- SnSe2 (tin selenide), ultrathin sheet: optB88-vdW min. optical phonon freq. at Γ (imag. as negative) 104.9 1/cm
- Cs5NaSe3 (cesium sodium selenide) (P-62m, no. 189), at the lattice parameters of Rb5NaSe3: PBEsol min. optical phonon freq. at Γ (imag. as negative) -36.77 1/cm
- As1 Ga3 P2 (P3m1, no. 156): r2SCAN+D3(BJ) min. optical phonon freq. at Γ (imag. as negative) 65.99 1/cm, one-third of the trace of the high-frequency dielectric tensor 9.874
- Sr2RuSnO6 (strontium ruthenium tin oxide) (P4/mmm, no. 123): SevenNet-l3i5 (machine-learned potential) min. optical phonon freq. at Γ (imag. as negative) -168.0 1/cm
- NiSi (nickel silicide) (Pmmn, no. 59), 4 GPa: PBEsol min. optical phonon freq. at Γ (imag. as negative) 196.8 1/cm
- ordered In0.75Ga0.25Te (I422, no. 97): LDA min. optical phonon freq. at Γ (imag. as negative) -44.75 1/cm
- Cu3Au-type HfRh3, 5 GPa: PET-OMat-S (machine-learned potential) min. optical phonon freq. at Γ (imag. as negative) 132.2 1/cm
- B1 P1, ultrathin sheet: PBEsol min. optical phonon freq. at Γ (imag. as negative) 299.8 1/cm
- As1 Cd2 Cl1 (P3m1, no. 156): PBEsol min. optical phonon freq. at Γ (imag. as negative) 30.42 1/cm
- intermetallic NiCu4 (R-3m, no. 166): PBEsol min. optical phonon freq. at Γ (imag. as negative) 75.85 1/cm
- Pt2 S3 Se3 Sn1 (P3m1, no. 156): PET-OMat-S+D3(BJ) (machine-learned potential) (remark: doubtful: it relaxed to a cell whose proportions differ from the given one's by over 8%) min. optical phonon freq. at Γ (imag. as negative) 33.94 1/cm
- C1 N1 Nb1 Ta1 (Pmm2, no. 25): MACE-MPA-0 (machine-learned potential) min. optical phonon freq. at Γ (imag. as negative) 68.01 1/cm